Simulation summary

When MoCl5 on fluorinated bixbyite Y2O3(111) (3.1 bridging F/nm²) (undissociated, 0.52 molecules/nm²) is calculated with r2SCAN+rVV10, the closest bonding distance of adsorbate Cl to surface Y is 2.73 Å, the closest bonding distance of adsorbate Mo to surface O is 1.83 Å and the largest Δd(Mo-Cl) on adsorption is 0.306 Å.